Calculated properties

| Compound | Space group | Case | Theory | Remark | Result |
|---|---|---|---|---|---|
| Sc4TiSb5 | - | (001) film, about 14 Å thick ({100} on the underlying cubic axes) | v2-sregTM | - | density of states within about 0.2 eV of the Fermi level 0.334 states/eV per atom |
| IrCo5Ni | I4mm | (100) surface, 6.3 Å film | BLYP | - | density of states within about 0.2 eV of the Fermi level 1.227 states/eV per atom; spin polarisation near the Fermi level -51.13 %; largest spin moment on one atom 1.867 μB |
| YAsO | Imm2 | (100) surface, 9.8 Å film | BLYP | doubtful: the cell's symmetry or starting geometry may have kept it from a lower structure | density of states within about 0.2 eV of the Fermi level 0.411 states/eV per atom |
| In<sub>2</sub>AuPd | P4/mmm | - | LDA | - | density of states within about 0.2 eV of the Fermi level 0.264 states/eV per atom; mean Fermi velocity 9.580 10⁵ m/s |
| Hf2IrSi2 | Immm | (100) surface, 3.8 Å film | r2SCAN | - | density of states within about 0.2 eV of the Fermi level 0.863 states/eV per atom |
| Ni3Sn2 | R-3m | (10-11) surface, 4.4 Å film | HISS | - | density of states within about 0.2 eV of the Fermi level 0.657 states/eV per atom |
| Pd<sub>3</sub>Ti<sub>5</sub> | P4/mmm | - | N12 | - | density of states within about 0.2 eV of the Fermi level 0.877 states/eV per atom |
| AuNiTi<sub>2</sub> | P4mm | (110) surface plane, film thickness 4.5 Å | BEEF-vdW | - | density of states within about 0.2 eV of the Fermi level 0.978 states/eV per atom |
| AuPdLaGe<sub>2</sub> | - | (100) film, approximately 9 Å thick, indexed in the ordered unit cell, with Cd on the outermost Au sites | LDA | doubtful | density of states within about 0.2 eV of the Fermi level 0.516 states/eV per atom |
| Nb<sub>3</sub>S<sub>4</sub> | P-3m1 | - | LDA | - | density of states within about 0.2 eV of the Fermi level 0.339 states/eV per atom |
| Al<sub>2</sub>NiRu<sub>2</sub> | I4mm | - | r2SCAN | - | density of states within about 0.2 eV of the Fermi level 0.979 states/eV per atom |
| Ba2AuCu | Amm2 | - | r2SCAN | - | density of states within about 0.2 eV of the Fermi level 0.718 states/eV per atom; mean Fermi velocity 4.315 10⁵ m/s |
| Pd2Ni | C2/m | - | r2SCAN | - | density of states within about 0.2 eV of the Fermi level 0.927 states/eV per atom; spin polarisation near the Fermi level -71.09 %; largest spin moment on one atom 1.029 μB |
| In<sub>6</sub>MgCa<sub>2</sub> | - | (10-10) film, approximately 11 Å thick, indexed in the ordered unit cell, with Al on the outermost In sites | PBEsol | - | density of states within about 0.2 eV of the Fermi level 0.401 states/eV per atom |
| AlRh<sub>2</sub>Ta | P4/mmm | (110) surface plane, film thickness 10.2 Å | LDA | - | density of states within about 0.2 eV of the Fermi level 0.680 states/eV per atom |
| NbTa<sub>2</sub> | I4/mmm | (100) surface plane, film thickness 8.2 Å | r2SCAN+SOC | - | density of states within about 0.2 eV of the Fermi level 0.854 states/eV per atom |
| CuCo<sub>2</sub>Hf<sub>3</sub> | P4/mmm | (110) surface plane, film thickness 4.4 Å | r2SCAN | - | density of states within about 0.2 eV of the Fermi level 0.853 states/eV per atom |
| Au<sub>4</sub>Ni | I4/m | (101) surface plane, film thickness 10.0 Å | r2SCAN | - | density of states within about 0.2 eV of the Fermi level 0.554 states/eV per atom |
| GaNi<sub>2</sub>V | I4/mmm | (100) surface plane, film thickness 5.9 Å | HSE06 | - | density of states within about 0.2 eV of the Fermi level 0.540 states/eV per atom |
| AlW<sub>2</sub> | - | (11-20) film, parent-cubic {110} orientation, thickness of about 13 Å, with replacement of the outermost aluminum by germanium | PBEsol | - | density of states within about 0.2 eV of the Fermi level 0.530 states/eV per atom |
| V<sub>2</sub>TiC | Cmcm | - | PBEsol | - | density of states within about 0.2 eV of the Fermi level 0.732 states/eV per atom |
| AlCuNi | Cmcm | (001) surface plane, film thickness 5.7 Å | HSE06 | doubtful | density of states within about 0.2 eV of the Fermi level 0.283 states/eV per atom |
| AlV<sub>8</sub>Ge<sub>2</sub> | C2/m | (001) surface plane, film thickness 5.6 Å | HSE06 | - | density of states within about 0.2 eV of the Fermi level 0.571 states/eV per atom |
| WVNbTa | F-43m | (110) surface plane, film thickness 6.7 Å | HISS+SOC | - | density of states within about 0.2 eV of the Fermi level 0.801 states/eV per atom |